Crystal & Case & Functional & Remark & Result \\
\hline
a-SiO$_{2}$ slab with 4.1 surface OH per nm² & MoCl5 adsorbed on a full inhibitor layer of acetic acid (bound by AcOH + OH* → C2H3O2* + H2O; 3.4 per nm²), 1.45 nm² surface unit cell & transition-state theory on optB88-vdW//r²SCAN+rVV10 & not checked against measurements; one patch of a glass that a learned potential made; the slab has a lower form; with estimated vibrations & Arrhenius activation energy for molecular desorption (400 °C) 1.16 eV; log10 of the molecular desorption rate constant in s⁻¹ at 250 °C 6.4; log10 of the molecular desorption rate constant in s⁻¹ at 400 °C 8.9; log10 of the molecular desorption rate constant in s⁻¹ at 550 °C 10.5 \\
amorphous HfO2 with 6.7 OH per nm² & (cyclopentadienyl)tris(dimethylamido)hafnium adsorbed on a full inhibitor layer of hexafluoroacetylacetone (enol) (bound by Hhfac + OH* → C5HO2F6* + H2O; 2.5 per nm²), 1.19 nm² cell & transition-state theory on optB88-vdW//r²SCAN+rVV10 & not checked against measurements; one patch of a glass that a learned potential made; with estimated vibrations & Arrhenius activation energy for molecular desorption (250 °C) 0.87 eV; log10 of the molecular desorption rate constant in s⁻¹ at 150 °C 8.7; log10 of the molecular desorption rate constant in s⁻¹ at 250 °C 10.7; log10 of the molecular desorption rate constant in s⁻¹ at 350 °C 12.0 \\
amorphous Si3N4 with 4.3 NH2 and 4.3 NH per nm², carrying the product of N-H* + Ru(EtCp)2 → N-Ru(EtCp)* + EtCpH & H2 adsorbed, 1.16 nm² surface unit cell & transition-state theory on r²SCAN+rVV10 & not checked against measurements; one patch of a glass that a learned potential made; the precursor's own reaction is doubtful; the slab has a lower form & Arrhenius activation energy for molecular desorption (250 °C) 0.02 eV; log10 of the pre-exponential for desorption of the adsorbed molecule without reaction, in s⁻¹, at 250 °C 12.9; log10 of the molecular desorption rate constant in s⁻¹ at 150 °C 12.6; log10 of the molecular desorption rate constant in s⁻¹ at 250 °C 12.6; log10 of the molecular desorption rate constant in s⁻¹ at 350 °C 12.7; log10 of the molecular desorption rate constant in s⁻¹ at 450 °C 12.7 \\
bare (110) face of tungsten & HfCl4 adsorbed on a full inhibitor layer of acetic acid (bound by AcOH → C2H3O2* + ½ H2; 7.4 per nm²), 1.48 nm² surface unit cell & transition-state theory on rev-vdW-DF2//r²SCAN+rVV10 & not checked against measurements; with estimated vibrations & Arrhenius activation energy for molecular desorption (250 °C) 0.74 eV; log10 of the molecular desorption rate constant in s⁻¹ at 150 °C 9.5; log10 of the molecular desorption rate constant in s⁻¹ at 250 °C 11.2; log10 of the molecular desorption rate constant in s⁻¹ at 350 °C 12.3 \\